CaScAu (P-62m)
functional: DFT-PBEsol
frequency of the lowest Γ-point optical mode (negative values denote imaginary frequencies): -43.68 cm⁻¹

HfNbCSb (P-3m1)
functional: PET-OMAD-S (machine-learned potential)
frequency of the lowest Γ-point optical mode (negative values denote imaginary frequencies): 67.78 cm⁻¹

InB5N4P2 (P-6m2)
functional: rVV10
frequency of the lowest Γ-point optical mode (negative values denote imaginary frequencies): -476.5 cm⁻¹

zinc sulfide (P3m1)
functional: DFT-PBEsol
frequency of the lowest Γ-point optical mode (negative values denote imaginary frequencies): 12.94 cm⁻¹

GaBiSe2 (R-3m)
functional: MACE-MPA-0 (machine-learned potential)
frequency of the lowest Γ-point optical mode (negative values denote imaginary frequencies): 46.20 cm⁻¹

Cd3Zn3S2Se4 (P3m1)
functional: Stillinger-Weber (force field)
frequency of the lowest Γ-point optical mode (negative values denote imaginary frequencies): 38.09 cm⁻¹

ordered Cd0.5Hg0.5Se0.5Te0.5 (R3m)
functional: PET-OMat-S+D3(BJ) (machine-learned potential)
frequency of the lowest Γ-point optical mode (negative values denote imaginary frequencies): 14.06 cm⁻¹

PbSiO4 (F-43m)
functional: DFT-HSE06
frequency of the lowest Γ-point optical mode (negative values denote imaginary frequencies): -146.0 cm⁻¹

Sc2SbS (Pmmn)
functional: PET-OMAD-S (machine-learned potential)
frequency of the lowest Γ-point optical mode (negative values denote imaginary frequencies): 76.08 cm⁻¹

InGa6P7 (I-4m2)
functional: PET-OMat-S (machine-learned potential)
frequency of the lowest Γ-point optical mode (negative values denote imaginary frequencies): 53.02 cm⁻¹

Ga2TaSbO8 (Cmmm)
functional: DFT-PBEsol
frequency of the lowest Γ-point optical mode (negative values denote imaginary frequencies): 54.07 cm⁻¹
mean high-frequency relative permittivity: 4.912
long-wavelength index of refraction (isotropic average): 2.216

Zr2TiSe6 (P-31m)
functional: GFN1-xTB (tight binding)
remark: doubtful: it relaxed to a cell whose proportions differ from the given one's by over 8%
frequency of the lowest Γ-point optical mode (negative values denote imaginary frequencies): 68.00 cm⁻¹